First-principles data

crystal  space group  system  theory  remark  result
ordered Zr0.2Ti0.8N  I4/m, no. 87  +2.4% strain along the [100] axis, no transverse cell relaxation  GFN1-xTB (tight binding)  -  strain-induced change in total energy 6.744 meV atom⁻¹; uniaxial tensile stress (negative in compression) 8.386 GPa
ordered InP0.125As0.875  R3, no. 146  +1.5% strain along the [1-100] axis, no transverse cell relaxation  DFT-PBE  -  strain-induced change in total energy 1.469 meV atom⁻¹; uniaxial tensile stress (negative in compression) 1.196 GPa
Nb1 O5 V1  Cm, no. 8  (001)-plane biaxial strain: +3%, cell clamped out of plane  PET-OMAD-S (machine-learned potential)  -  strain-induced change in total energy 26.04 meV atom⁻¹; average in-plane stress (tensile positive) 9.916 GPa
Mo1 N2 Zr1  P-3m1, no. 164  (0001) in-plane biaxial strain of +1.5%  DFT-PBE  -  strain-induced change in total energy 7.563 meV atom⁻¹; average in-plane stress (tensile positive) 6.987 GPa
Co1 Mn1 Ni6  P4/mmm, no. 123  (001) in-plane biaxial strain of -1.6%  AM05  doubtful: it includes the strain energy of another functional's geometry  strain-induced change in total energy 3.290 meV atom⁻¹
Mo1 N8 W1 Zn6  Pm, no. 6  (010) in-plane biaxial strain of +1.5%  DFT-r2SCAN  doubtful  strain-induced change in total energy 4.442 meV atom⁻¹
Al1 Ga1 O3  Cm, no. 8  (100) in-plane biaxial strain of -1.5%  PET-OMat-S+D3(BJ) (machine-learned potential)  -  strain-induced change in total energy 4.052 meV atom⁻¹; average in-plane stress (tensile positive) -4.330 GPa
Li2NbOsO6  R3  -2.4% biaxial strain in the (0001) plane  SevenNet-0 (machine-learned potential)  -  strain-induced change in total energy 6.499 meV atom⁻¹; average in-plane stress (tensile positive) -4.133 GPa
Al1 As1 Bi1 Ga1  I212121, no. 24  (001) in-plane biaxial strain of +2%  MACE-MPA-0 (machine-learned potential)  -  strain-induced change in total energy 4.301 meV atom⁻¹; average in-plane stress (tensile positive) 1.187 GPa
Cd4S3Se  Amm2  -1.5% uniaxial strain along [010]  DFT-PBE  -  strain-induced change in total energy 1.069 meV atom⁻¹; uniaxial tensile stress (negative in compression) -0.735 GPa
CuGaSTe  I212121  -1.6% biaxial strain in the (010) plane  DFT-PBE  -  strain-induced change in total energy 2.869 meV atom⁻¹; average in-plane stress (tensile positive) -1.194 GPa
Ge2SiN4  Cc  +1.2% biaxial strain in the (001) plane  DFT-PBEsol  -  strain-induced change in total energy 4.241 meV atom⁻¹; average in-plane stress (tensile positive) 5.285 GPa